| Formula | Case | Theory | Remark | Result |
|---|---|---|---|---|
| the reaction Si3H8* → SiH3SiHSiH3* + H* on Si-terminated PtSi(011) (axes b < a < c) precovered with 5.1 F per nm² | 1.58 nm² cell | harmonic transition-state theory on RPBE//rev-vdW-DF2 | it may split as it lands; the reactant is unbound in this method, so this means little | log10 of the forward rate constant in s⁻¹ (200 °C) 5.7; log10 of the forward rate constant in s⁻¹ (300 °C) 6.9; log10 of the forward rate constant in s⁻¹ (400 °C) 7.7 |
| elementary step *SiFCH3 → *SiCH3 + *F on tetragonal-phase MoSi2(110) with mixed Mo/Si termination | - | optB88-vdW//rev-vdW-DF2 | not checked against measurements | reaction energy (each species adsorbed separately) 0.08 eV |
| vacant oxygen site near the boundary between (11-20)-oriented ZnO and its amorphous Al2O3 overlayer | 2.1 Å into the amorphous Al2O3 from interface 1, total charge +2, reaction: H in the O vacancy + H on a nearby anion → the vacancy + H2 | r2SCAN + transition-state theory with a kT/h prefactor | one path at one site in one model; only one step of a longer route, starting from an intermediate; not checked against measurements | log10 of the zero-point-corrected reverse rate per second (at 125 °C) 8.5; log10 of the zero-point-corrected reverse rate per second (at 400 °C) 10.5 |
| sapphire (Al2O3) | Ga_Al-C_Al, charge +3, spin 1, about C1 symmetry, nucleus: Ga with 5 O at 1.84 to 2.11 Å, part of the defect, 3.36 Å from the atom with the most spin | HSE06 hybrid DFT | the isotropic part lacks core polarization | isotropic ⁶⁹Ga hyperfine coupling a -2.72 MHz; axial ⁶⁹Ga hyperfine coupling b (A∥ = a + 2b) 0.28 MHz |
| bare Pd(111) | surface Pd atom (bonded to 9 Pd, and to Cl of the adsorbate; level with the adsorbate-free surface's top heavy atom; one of 3 alike) beside reacted ClF3 (split into Cl (on Pd) and 3 × F (on Pd)), coverage 0.95 per nm² | RPBE ΔSCF on r2SCAN+rVV10 geometries | its lab check passed, but had no case like this; other products may be lower | core-level Pd 3d5/2 binding energy (from the Fermi level, calibrated to one measured line) 334.99 eV; core-level Pd 3d5/2 binding-energy shift (relative to the substrate's own line) -0.10 eV |
| tungsten at the coincidence-lattice interface of rhodium (111) with the (0001) face of β-phase Si3N4 | one solute atom per 1.56 nm², matched at 25:3 surface cells, rotated by 30°, Si3N4 strained by 2% and 2% | DFT (PBEsol) | the same calculation in r2SCAN missed its lab check; an idealized interface, with no sites tried inside the Si3N4; the fracture surfaces are metastable; includes a transfer of charge that parted faces wouldn't have | Rice-Wang change in the work of separation per solute atom (negative if embrittling) (solute on the Si3N4 fracture surface) 3.16 eV |
| amorphous In-Zn mixed oxide with a molar In-to-Zn ratio of 1:5 | In atom (with a share of the trapped electrons; neighbours O at 2.14, 2.20, 2.33, 2.37 and 2.43 Å; nearest metal Zn at 2.90 Å; 1.94 Å from the defect) at an O vacancy (charge 0; the missing O was bonded to 2 In and 2 Zn; nearest metals Zn at 1.7 Å, In at 1.9 Å, In at 2.3 Å, Zn at 2.3 Å and Zn at 2.9 Å) | r2SCAN ΔSCF | not checked against measurements; a learned potential made the glass; it may ionize in a larger cell | core-level In 3d binding-energy shift (relative to its element's mean in the defect-free film) -0.37 eV |
| the gas-phase abstraction Hf(N(CH3)2)3Cp + CH3 → Hf(CH3NCH2)(N(CH3)2)2Cp + CH4 | - | PW6B95-D3(BJ)//ωB97X-D3(BJ) | the same calculation in ωB97M-V missed its lab check on transition metals' reaction enthalpies | reaction enthalpy at 298 K -80.5 kJ/mol |